With a mean-field microkinetic model on RPBE//rev-vdW-DF2 (worse than guessing on published processes), we obtain for the Mo(CO)6/H2 thermal ALD process for Mo on Mo(321) (doses: 10 Pa for 2 s then 100 Pa for 10 s, with 5 s purges) (remark: this model missed its lab check; every site acts as a step edge in the model; the model has no sink for the precursor's carbon, so any that stays limits growth; saturation is unsure, as dense layers rebuild the surface; unlimited, CVD-like growth from an endless supply of gas, with solid Mo2C favoured) a net Mo atom uptake per ALD cycle at 200 °C of 46 atoms/nm², a net Mo atom uptake per ALD cycle at 300 °C of 53 atoms/nm² and a net Mo atom uptake per ALD cycle at 400 °C of 140 atoms/nm².
With transition-state theory on rev-vdW-DF2//r2SCAN+rVV10, we obtain for the reaction Mo(NtBu)2(NMe2)2 → Mo(NtBu)2(NMe2)* + NMe2* (Mo(NtBu)2(NMe2)2 = bis(tert-butylimido)bis(dimethylamido)molybdenum) at a full inhibitor layer of butanal (bound by butanal → C4H7O* + ½ H2; 5.6 per nm²) on pristine (100) surface of TiN (supercell area 1.78 nm², p_gas = 10 Pa) (remark: not checked against measurements; from a constrained structure, not a true saddle; its electronic state is in doubt; the inhibitors move aside, over an unknown barrier; with estimated vibrations) an Arrhenius E_a of the reaction from the adsorbed state at 250 °C of 4.81 eV and a common logarithm of the forward reaction rate coefficient (per second, from the adsorbed state) at 250 °C of -37.8.